Calculated properties

| Compound | Symmetry | System | Method | Surface energy γ [J m⁻²] |
|---|---|---|---|---|
| B₂Ni₅ | C2/c, No. 15 | (1 1 -1)-oriented surface, treated as non-magnetic | RPBE | 1.95 |
| Gd4PbSb2 | I-42d | (100) surface | r2SCAN+rVV10 | 1.13 |
| AlSb₃Ti₂ | P-4m2, No. 115 | (0 0 1)-oriented surface | r2SCAN meta-GGA | 0.78 |
| Na3AsSe3 | P213 | (210) surface | r2SCAN meta-GGA | 0.32 |
| orthorhombic barium silicide | Pnma, No. 62 | (0 0 1)-oriented surface | r2SCAN meta-GGA | 0.48 |
| Cu₂InMg₆ | Immm, No. 71 | (0 1 0)-oriented surface | DFT-LDA | 0.80 |
| Nb4O5 | P42/nmc | (111) surface | r2SCAN meta-GGA | 1.88 |
| LiFeO2 | P41212 | (100) surface | r2SCAN+U | 1.05 |